| Formula | Theory | Remark | Jump rate per path over the step edge to the lower terrace at 25 °C [s⁻¹] | Jump rate per path over the step edge to the lower terrace at 100 °C [s⁻¹] | Jump rate per path over the step edge to the lower terrace at 250 °C [s⁻¹] | Jump rate per path over the step edge to the lower terrace at 400 °C [s⁻¹] |
|---|---|---|---|---|---|---|
| single Ni adatom at a triangular-microfacet step edge (B step) on the (111) face of Ag | transition-state theory on PBEsol with r²SCAN+rVV10's prefactor | the same calculation in r2SCAN+rVV10 missed its lab check on barriers | 48 | 6700 | 1.9e+06 | 4.3e+07 |